RPBE on rescaled PBEsol geometries predicts that the Cu solute atom at the (111) surface of Co (space group Fm-3m) (unreconstructed, with the B step (close-packed, with a triangular microfacet), on the vicinal (332) surface with terraces 11.3 Å wide, one Cu per 7.3 Å of step, with Cu as an adatom on the terrace, in an hcp hollow) has a μ(Cu) of 0.1 Bohr magnetons.